Relaxed structures from a DFT study of Au on Ga's site at the Ga core of the 90° Shockley partial in GaAs (F-43m)

They can include metastable forms and reference structures, such as a clean host or a free molecule. Learned potentials proposed many of the starting structures, and made any amorphous part.

The defect in the dipole's cell (As288AuGa287), relaxed in r2SCAN:
576
Lattice="19.6274 -19.6999 0.0151 21.968 19.6999 -0.0305 0 0 16.0337" pbc="T T T"
Ga 22.747 -15.989 0.016
As 15.678 -13.544 0.01
As 22.631 -13.531 0.01
Ga 17.995 -12.718 0.013
Ga 24.897 -12.639 0.012
As 10.975 -10.283 0.021
As 17.965 -10.259 0.012
As 24.873 -10.202 0.007
Ga 20.281 -9.435 0.011
As 20.313 -6.979 0.012
As 27.199 -6.956 0.007
Ga 15.696 -6.167 0.004
Ga 29.506 -6.166 0.019
Ga 22.626 -6.143 0.01
Ga 8.669 -6.049 0.018
As 15.816 -3.705 0
As 22.734 -3.693 0.015
As 29.546 -3.727 0.008
As 8.657 -3.544 0.018
Ga 3.868 -2.863 0.011
Ga 18.175 -2.884 0.003
Ga 25.049 -2.851 0.004
As 18.467 -0.434 0.003
As 25.293 -0.411 0.029
Ga 1.212 0.428 -0.001
Ga 20.805 0.419 -0.001
Ga 13.922 0.457 0.005
As 28.116 2.816 0.008
As 35.446 2.815 -0.009
As 21.115 2.866 0.003
Ga 16.56 3.683 -0.001
Ga 23.462 3.703 0.004
Ga 37.752 3.698 -0.017
Ga 9.797 3.97 0
As 16.666 6.134 0.003
As 30.584 6.061 0.015
As 23.578 6.164 0.003
Ga 32.919 6.919 -0.009
Ga 12.157 7.05 -0.008
Ga 18.975 6.963 -0.001
Ga 25.916 6.983 0.007
As 19.015 9.417 -0.003
As 12.148 9.465 -0.008
As 25.964 9.453 -0.001
Ga 14.447 10.238 0.022
Ga 21.318 10.256 -0.008
Ga 28.298 10.278 0.006
As 14.419 12.665 0.05
As 21.298 12.716 -0.018
As 28.309 12.763 -0.007
Ga 16.703 13.479 -0.018
Ga 23.604 13.546 -0.016
As 23.522 16.007 -0.028
Ga 18.872 16.798 -0.026
As 3.608 -0.398 0.052
Ga 30.534 3.555 0.053
Ga 31.854 -3.004 0.156
Au 8.264 0.57 0.381
As 32.369 -0.615 0.588
As 34.681 -0.603 1.712
Ga 10.404 0.702 1.795
As 28.683 -0.446 1.942
As 16.998 -16.822 2.001
Ga 19.297 -15.988 2.009
As 19.174 -13.535 2.011
As 26.035 -13.443 2.013
Ga 14.459 -12.77 2.014
Ga 21.475 -12.708 2.012
As 14.46 -10.285 2.016
As 21.438 -10.254 2.012
As 28.3 -10.192 2.007
Ga 16.792 -9.451 2.018
Ga 30.619 -9.468 2.009
Ga 9.81 -9.42 2.025
Ga 23.733 -9.406 2.015
As 30.611 -7.052 2.008
As 16.832 -6.981 2.024
As 23.763 -6.96 2.013
As 9.832 -6.922 2.024
Ga 19.167 -6.161 2.018
Ga 12.187 -6.134 1.99
Ga 26.069 -6.141 2.008
As 5.08 -3.67 2.019
As 12.271 -3.663 1.966
As 19.28 -3.702 2.026
As 26.154 -3.695 2.005
Ga 35.108 -3.008 1.977
Ga 14.663 -2.871 2
Ga 21.616 -2.862 2.018
Ga 28.465 -2.901 2.01
As 15.004 -0.423 2.007
As 21.856 -0.41 2.034
Ga 17.358 0.403 2.002
Ga 24.192 0.436 2.012
Ga 39.34 0.429 1.956
As 17.66 2.848 2.002
As 4.272 2.884 2.003
As 24.596 2.875 2.014
As 10.858 3.083 1.987
Ga 34.137 3.544 1.989
Ga 19.985 3.688 2.003
Ga 26.985 3.673 2.01
Ga 6.499 3.829 1.959
Ga 13.178 3.768 2.002
As 34.09 6.05 1.987
As 20.107 6.143 2.003
As 27.067 6.143 2.014
As 13.243 6.203 2.002
Ga 29.426 6.917 2.024
Ga 15.553 6.969 2.008
Ga 22.425 6.981 2.003
Ga 8.681 7.093 1.982
As 15.579 9.406 2.015
As 22.473 9.441 1.998
As 29.459 9.412 2.008
Ga 17.872 10.234 2.001
Ga 24.791 10.269 1.999
As 17.846 12.682 1.992
As 24.782 12.733 1.99
Ga 20.132 13.52 1.986
Ga 27.103 13.565 1.993
As 20.04 15.974 1.97
Ga 22.32 16.815 1.97
As 22.041 19.276 1.955
Ga 32.899 -6.278 2.093
Ga 7.421 -2.831 2.084
Ga 4.789 0.451 2.055
As 31.684 2.745 2.101
As 32.858 -3.855 2.182
Ga 30.966 0.367 2.335
As 7.196 -0.403 2.373
As 11.525 -0.36 3.748
Ga 35.729 0.398 3.819
As 38.127 -0.432 3.886
Ga 27.628 0.388 3.943
As 20.453 -16.825 4.012
Ga 22.737 -15.987 4.017
As 15.674 -13.556 4.012
As 22.618 -13.536 4.018
Ga 17.993 -12.726 4.012
Ga 24.892 -12.675 4.026
As 10.975 -10.288 4.025
As 17.968 -10.266 4.016
As 24.856 -10.238 4.022
Ga 13.301 -9.432 4.021
Ga 20.285 -9.438 4.015
Ga 27.148 -9.428 4.016
As 20.322 -6.981 4.017
As 27.153 -7.006 4.016
As 13.331 -6.946 4.02
Ga 29.469 -6.307 4.012
Ga 8.673 -6.069 4.047
Ga 15.677 -6.135 4.029
Ga 22.635 -6.141 4.016
As 29.452 -3.901 3.997
As 36.252 -3.762 3.994
As 15.767 -3.663 4.048
As 22.746 -3.689 4.016
Ga 3.821 -2.879 4.005
Ga 18.139 -2.866 4.03
Ga 25.066 -2.862 4.01
Ga 11.112 -2.796 3.963
As 3.512 -0.417 3.98
As 25.304 -0.411 4.008
Ga 1.176 0.425 3.977
Ga 13.879 0.432 3.995
Ga 20.752 0.422 4.042
As 28.124 2.821 4.034
As 35.42 2.841 3.971
As 14.244 2.874 3.988
As 21.105 2.866 4.012
As 7.535 3.014 4.007
Ga 16.559 3.68 4.008
Ga 23.452 3.704 4.01
Ga 37.752 3.685 3.965
Ga 9.776 3.906 4.021
As 16.665 6.13 4.009
As 23.572 6.164 4.009
As 9.813 6.314 3.987
Ga 32.929 6.915 4.001
Ga 12.126 7.031 4.008
Ga 18.971 6.957 4.007
Ga 25.91 6.983 4.01
As 19.013 9.409 4.001
As 12.131 9.455 4.008
As 25.959 9.451 4.004
Ga 14.444 10.202 4.024
Ga 21.313 10.247 4.002
Ga 28.294 10.274 4.005
As 14.433 12.626 4.049
As 21.288 12.703 3.991
As 28.304 12.759 3.998
Ga 16.699 13.49 3.997
Ga 23.59 13.53 3.99
As 23.491 15.987 3.977
Ga 18.872 16.816 3.959
As 8.689 -3.571 4.071
As 18.387 -0.413 4.061
Ga 30.558 3.583 4.105
As 30.584 6.076 4.057
Ga 31.672 -3.038 4.187
Ga 8.027 0.642 4.462
As 31.142 -0.636 4.671
Ga 10.237 0.642 5.528
As 28.877 -0.605 5.794
As 34.828 -0.475 5.874
Ga 39.267 0.411 5.911
As 10.914 2.97 5.948
As 22.001 19.281 5.939
As 16.963 -16.835 6.005
Ga 19.268 -16.001 6.012
As 19.159 -13.546 6.019
As 26.026 -13.473 6.04
Ga 14.503 -12.727 6.022
Ga 21.459 -12.715 6.02
As 14.485 -10.257 6.02
As 21.43 -10.26 6.022
As 28.296 -10.205 6.022
Ga 30.611 -9.459 6.031
Ga 9.814 -9.437 6.034
Ga 16.812 -9.437 6.02
Ga 23.725 -9.414 6.023
As 16.852 -6.974 6.018
As 23.756 -6.97 6.023
As 30.608 -7.035 6.036
As 9.829 -6.947 6.043
Ga 19.184 -6.153 6.02
Ga 26.063 -6.168 6.026
Ga 12.162 -6.081 6.025
As 4.998 -3.723 6.014
As 19.304 -3.696 6.019
As 26.132 -3.728 6.024
As 12.204 -3.582 6.032
Ga 28.442 -3.006 5.994
Ga 21.641 -2.855 6.023
Ga 35.095 -2.938 5.981
Ga 7.293 -2.844 6.036
As 21.917 -0.406 6.023
Ga 24.263 0.437 6.028
As 4.214 2.884 6.025
As 17.659 2.854 6.017
As 24.591 2.881 6.02
Ga 19.986 3.685 6.016
Ga 26.964 3.683 6.014
Ga 34.231 3.661 6.017
Ga 6.461 3.789 6.021
Ga 13.201 3.751 6.001
As 20.104 6.143 6.014
As 27.062 6.148 6.018
As 34.152 6.13 6.002
As 13.246 6.189 6.001
Ga 15.553 6.964 6.015
Ga 22.422 6.971 6.014
Ga 29.411 6.95 6.035
Ga 8.675 7.073 5.999
As 15.581 9.396 6.021
As 22.463 9.429 6.008
As 29.449 9.428 6.017
Ga 17.873 10.225 6.003
Ga 24.78 10.246 6.008
As 17.85 12.669 5.991
As 24.751 12.705 5.999
Ga 20.128 13.526 5.99
Ga 27.066 13.519 5.996
As 20.029 15.983 5.969
Ga 22.308 16.82 5.975
Ga 32.911 -6.283 6.061
As 32.881 -3.857 6.11
Ga 14.605 -2.795 6.059
As 14.803 -0.333 6.147
Ga 4.441 0.423 6.058
Ga 17.223 0.418 6.064
As 31.904 2.803 6.109
As 6.695 -0.44 6.172
Ga 32.565 0.406 6.339
As 10.135 -0.405 7.757
Ga 35.938 0.361 7.88
Ga 9.839 3.836 7.942
As 20.417 -16.827 8.027
Ga 22.695 -15.98 8.027
As 15.68 -13.553 8.027
As 22.61 -13.526 8.03
Ga 17.996 -12.723 8.027
Ga 24.884 -12.651 8.026
As 10.982 -10.28 8.039
As 17.972 -10.262 8.024
As 24.871 -10.211 8.029
Ga 13.308 -9.432 8.023
Ga 20.286 -9.433 8.026
Ga 27.171 -9.393 8.027
As 20.329 -6.974 8.024
As 27.202 -6.955 8.033
As 13.347 -6.948 8.008
Ga 8.593 -6.158 8.038
Ga 29.515 -6.177 8.041
Ga 15.696 -6.148 8.019
Ga 22.643 -6.129 8.027
As 36.256 -3.791 7.968
As 8.505 -3.695 8.037
As 15.811 -3.685 8.011
As 22.771 -3.674 8.025
As 29.568 -3.729 8.038
Ga 3.804 -2.891 8.026
Ga 18.173 -2.869 8.023
Ga 10.807 -2.8 7.95
Ga 25.099 -2.844 8.035
As 18.455 -0.42 8.013
As 25.491 -0.406 7.962
As 38.259 -0.439 7.96
Ga 1.074 0.414 8.03
Ga 20.807 0.42 8.021
Ga 27.907 0.406 7.977
As 35.446 2.805 8.005
As 7.613 2.907 7.998
As 21.114 2.867 8.023
As 28.176 2.853 7.994
As 14.334 2.999 8.018
Ga 23.459 3.698 8.029
Ga 37.752 3.687 7.998
Ga 16.622 3.754 8.021
As 30.595 6.095 8.029
As 16.696 6.185 8.024
As 23.569 6.154 8.022
As 9.821 6.257 7.982
Ga 32.937 6.929 8.01
Ga 12.125 7.018 8
Ga 18.994 6.992 8.018
Ga 25.906 6.959 8.027
As 12.129 9.441 8.012
As 19.018 9.436 8.015
As 25.941 9.422 8.017
Ga 14.44 10.201 8.023
Ga 28.269 10.234 8.024
Ga 21.317 10.26 8.011
As 14.424 12.625 8.042
As 21.282 12.713 8.001
As 28.244 12.701 8.01
Ga 16.701 13.47 7.989
Ga 23.583 13.53 8.002
As 23.474 15.985 7.992
Ga 18.876 16.798 7.978
As 3.396 -0.439 8.067
Ga 7.862 0.439 8.082
Ga 30.589 3.609 8.068
Ga 31.89 -3.02 8.167
Ga 13.827 0.621 8.272
As 32.456 -0.632 8.576
Ga 11.588 0.687 9.334
As 34.723 -0.626 9.752
As 12.221 -3.559 9.912
As 10.965 2.996 9.912
As 16.982 -16.83 10.029
Ga 19.278 -15.989 10.037
As 19.166 -13.536 10.034
As 26.029 -13.48 10.016
Ga 14.469 -12.766 10.029
Ga 21.464 -12.703 10.034
As 14.471 -10.283 10.023
As 21.438 -10.248 10.03
As 28.297 -10.226 10.024
Ga 16.803 -9.451 10.028
Ga 30.605 -9.467 10.029
Ga 9.817 -9.425 10.045
Ga 23.733 -9.393 10.028
As 16.85 -6.984 10.023
As 30.602 -7.047 10.042
As 9.832 -6.929 10.033
As 23.775 -6.946 10.029
Ga 19.184 -6.158 10.027
Ga 12.171 -6.065 9.982
Ga 26.082 -6.119 10.033
As 5.012 -3.705 10.043
As 19.315 -3.698 10.023
As 26.198 -3.672 10.039
Ga 35.136 -3.035 9.989
Ga 21.654 -2.851 10.029
Ga 14.663 -2.834 9.999
As 21.974 -0.405 10.004
As 28.844 -0.434 10.043
Ga 4.529 0.428 10.047
Ga 24.355 0.422 10.001
Ga 39.298 0.418 9.999
As 4.221 2.882 10.012
As 17.686 2.865 10.026
As 24.629 2.872 10.021
Ga 34.151 3.558 10.009
Ga 20.002 3.697 10.03
Ga 27.017 3.65 10.043
Ga 6.463 3.783 9.955
Ga 13.214 3.864 9.987
As 27.082 6.126 10.024
As 34.104 6.06 10.007
As 20.114 6.151 10.022
As 13.264 6.271 10.022
Ga 8.684 7.048 9.983
Ga 15.575 7.004 10.028
Ga 22.429 6.98 10.026
As 15.583 9.431 10.037
As 22.467 9.437 10.017
As 29.46 9.411 10.027
Ga 17.875 10.25 10.02
Ga 24.783 10.255 10.019
As 17.841 12.693 10.012
As 24.757 12.715 10.01
Ga 20.127 13.526 10.008
Ga 27.073 13.533 10.016
As 20.025 15.977 9.993
Ga 22.303 16.815 10.001
As 21.999 19.274 10.027
Ga 32.912 -6.332 10.081
As 32.912 -3.931 10.15
Ga 7.334 -2.887 10.079
Ga 28.524 -2.882 10.064
As 6.893 -0.429 10.11
As 15.119 -0.41 10.062
Ga 17.433 0.413 10.054
As 31.717 2.791 10.105
Ga 29.435 6.919 10.051
Ga 31.18 0.391 10.345
As 11.504 -0.316 11.724
As 38.114 -0.435 11.942
Ga 35.715 0.39 11.875
Ga 9.865 3.811 11.923
As 20.451 -16.822 12.039
Ga 22.733 -15.979 12.046
As 15.673 -13.558 12.032
As 22.617 -13.528 12.037
Ga 17.991 -12.726 12.036
Ga 24.889 -12.662 12.022
As 10.98 -10.284 12.044
As 17.97 -10.265 12.033
As 24.862 -10.224 12.027
Ga 13.305 -9.428 12.018
Ga 20.286 -9.435 12.034
Ga 27.157 -9.41 12.023
As 20.33 -6.977 12.032
As 27.169 -6.984 12.036
As 13.338 -6.941 11.992
Ga 15.693 -6.154 12.024
Ga 29.472 -6.224 12.042
Ga 8.674 -6.061 12.041
Ga 22.643 -6.13 12.034
As 36.25 -3.768 12.029
As 15.803 -3.691 12.011
As 22.771 -3.679 12.032
As 8.697 -3.552 12.042
Ga 18.175 -2.874 12.023
Ga 11.134 -2.776 11.972
Ga 25.096 -2.843 12.048
As 18.524 -0.429 12.047
As 25.404 -0.403 12.039
Ga 1.174 0.426 12.047
Ga 13.943 0.424 12.023
Ga 20.864 0.419 12.025
As 35.41 2.837 12.001
As 14.244 2.887 11.984
As 21.133 2.87 12.028
As 7.564 3.049 12.008
Ga 16.562 3.688 12.02
Ga 23.479 3.698 12.029
Ga 37.741 3.68 11.995
As 16.671 6.141 12.029
As 9.824 6.243 11.98
As 23.585 6.16 12.024
Ga 32.933 6.918 12.021
Ga 12.119 7.041 12.021
Ga 18.977 6.965 12.024
Ga 25.923 6.976 12.025
As 19.013 9.417 12.02
As 25.966 9.448 12.019
As 12.122 9.462 12.03
Ga 21.315 10.253 12.022
Ga 28.299 10.275 12.024
As 21.287 12.709 12.013
As 28.306 12.763 12.014
Ga 16.692 13.487 12.022
Ga 23.59 13.534 12.015
As 23.49 15.991 12.006
Ga 18.866 16.815 11.99
As 29.522 -3.815 12.066
Ga 31.807 -3.014 12.124
Ga 3.822 -2.878 12.052
As 3.522 -0.413 12.094
Ga 27.781 0.348 12.132
Ga 7.536 0.657 12.131
As 28.149 2.815 12.067
Ga 30.565 3.579 12.128
As 30.593 6.076 12.077
Ga 14.44 10.206 12.051
As 14.425 12.627 12.077
As 31.444 -0.68 12.448
Ga 10.921 0.721 13.822
As 16.969 -16.83 14.032
Ga 19.277 -15.997 14.04
As 19.163 -13.541 14.042
As 26.034 -13.425 14.032
Ga 14.496 -12.729 14.036
Ga 21.466 -12.711 14.045
As 14.48 -10.258 14.026
As 21.433 -10.255 14.041
As 28.307 -10.2 14.021
Ga 16.809 -9.442 14.035
Ga 23.729 -9.404 14.035
Ga 30.614 -9.435 14.048
As 16.85 -6.981 14.029
As 23.763 -6.959 14.041
As 9.839 -6.923 14.047
Ga 19.182 -6.16 14.034
Ga 12.191 -6.125 14.011
Ga 26.069 -6.132 14.041
As 5.073 -3.679 14.039
As 19.305 -3.704 14.03
As 12.278 -3.645 13.988
Ga 14.674 -2.869 14.028
Ga 21.642 -2.861 14.033
Ga 35.097 -2.934 14.021
Ga 7.39 -2.792 14.022
Ga 28.462 -2.813 14.034
As 34.86 -0.477 13.952
As 15.008 -0.418 14.042
As 21.933 -0.413 14.038
Ga 17.375 0.409 14.03
Ga 24.266 0.427 14.031
Ga 39.278 0.415 13.956
As 4.272 2.894 14.028
As 17.664 2.855 14.027
As 24.606 2.876 14.039
As 10.888 3.1 14.003
Ga 19.995 3.689 14.029
Ga 26.981 3.688 14.046
Ga 34.206 3.652 14.041
Ga 13.224 3.783 13.99
As 20.112 6.146 14.029
As 34.145 6.122 14.022
As 13.253 6.213 14.017
As 27.067 6.154 14.037
Ga 15.562 6.978 14.033
Ga 22.433 6.977 14.028
Ga 8.693 7.075 13.987
As 22.475 9.437 14.023
As 29.457 9.433 14.035
Ga 17.876 10.23 14.024
Ga 24.795 10.263 14.024
As 17.85 12.673 14.016
As 24.781 12.727 14.016
Ga 20.129 13.532 14.014
Ga 27.103 13.556 14.02
As 20.033 15.989 13.999
Ga 22.316 16.825 14.008
As 22.02 19.285 14.002
Ga 9.815 -9.422 14.05
As 30.608 -7.015 14.052
Ga 32.909 -6.258 14.092
As 32.881 -3.84 14.137
As 26.174 -3.694 14.054
As 28.976 -0.451 14.087
Ga 4.705 0.449 14.075
As 31.885 2.774 14.132
Ga 6.493 3.853 14.065
Ga 29.417 6.948 14.057
As 15.58 9.412 14.052
As 7.144 -0.343 14.246
Ga 32.566 0.373 14.281
As 11.487 -0.372 15.892
Ga 27.642 0.362 15.915
Ga 35.961 0.384 15.915
As 20.461 -16.822 16.039
Ga 13.307 -9.45 16.036
Ga 27.175 -9.392 16.031
As 13.35 -6.973 16.022
As 36.252 -3.786 16.007
Ga 11.084 -2.844 15.99
As 38.263 -0.439 15.994
As 14.228 2.896 16.021
As 7.635 3.013 16.01
As 9.845 6.361 16.003
